Crystal	Space group	experiment	Method	Remark	Result
Li$_{2}$Ta$_{2}$Se$_{3}$S	P3m1, #156	-	r2SCAN meta-GGA	-	computed band gap 0.80 eV
Ag$_{3}$I$_{2}$Br	P$\bar{3}$m1, #164	-	r2SCAN+rVV10	-	formation energy -0.31 eV per atom
Sb$_{2}$O$_{3}$	C2/m, #12	Sb2O3 (phase not stated): formation enthalpy -715 kJ/mol (298 K)	DFT (PBE)	-	formation energy -1.26 eV per atom
Na$_{6}$CuPd$_{2}$O$_{6}$	Immm, #71	-	r2SCAN meta-GGA	-	computed least direct gap 1.60 eV
RbOsCl$_{6}$	P4/nmm, #129	-	r2SCAN+rVV10	-	computed least direct gap 1.25 eV
Ho$_{3}$AsS$_{6}$	R3, #146	-	HSE06 hybrid DFT	4f levels left out	computed least direct gap 2.78 eV
Dy2ZnSb4	P-4m2	-	r2SCAN meta-GGA	-	formation energy -0.78 eV per atom
V$_{3}$BC$_{2}$	Cmcm, #63	-	DFT (PBE)	-	formation energy -0.58 eV per atom
Fe2OBr4	C2/m	-	r2SCAN+U+rVV10	-	computed least direct gap 1.74 eV
Ag$_{7}$F$_{5}$	P$\bar{1}$, #2	-	HSE06 hybrid DFT	-	computed band gap 0.00 eV
NaBa2GdTe4	I4/mmm	-	r2SCAN+rVV10	-	volume 38.3 Å³ per atom
KTiF$_{5}$	I2$_{1}$2$_{1}$2$_{1}$, #24	-	DFT (PBEsol)	-	volume 15.7 Å³ per atom
Na$_{2}$RuOsO$_{6}$	R$\bar{3}$, #148	-	r2SCAN meta-GGA	-	formation energy -1.41 eV per atom
Rb$_{2}$NiPdF$_{6}$	Pmma, #51	-	r2SCAN+U	-	formation energy -2.40 eV per atom
Fe$_{3}$Sb$_{2}$S$_{4}$	P2$_{1}$/c, #14	-	DFT (PBE)	-	formation energy -0.32 eV per atom
CsFeOSe	Ima2	-	HSE06 hybrid DFT	-	formation energy -1.37 eV per atom